Computed values

zinc-blende indium phosphide, O-Si pair (O_P–Si_In), charge +1, spin 1/2, about Cs symmetry, nucleus: In with 3 P at 2.54 to 2.56 Å, with the most spin, mean of 2 alike by HSE06 hybrid DFT (remark: this charge is never the stable one; the isotropic part lacks core polarization) → smallest-magnitude principal value of the ¹¹⁵In hyperfine tensor 845 MHz, intermediate-magnitude principal value of the ¹¹⁵In hyperfine tensor 851 MHz, ¹¹⁵In hyperfine A-tensor eigenvalue with the largest absolute value 1053 MHz
bixbyite indium oxide, Mg-F pair (Mg_In–Fᵢ), charge -1, spin 1/2, on the In site with 6 O at a mean 2.18 Å, about C1 symmetry, nucleus: In with 5 O at 2.12 to 2.20 Å and 1 F at 2.13 Å, 3.11 Å from the atom with the most spin by HSE06 hybrid DFT (remark: a lower, rearranged state exists; the isotropic part lacks core polarization) → smallest-magnitude principal value of the ¹¹⁵In hyperfine tensor -15.4 MHz, intermediate-magnitude principal value of the ¹¹⁵In hyperfine tensor -15.8 MHz, ¹¹⁵In hyperfine A-tensor eigenvalue with the largest absolute value -16.3 MHz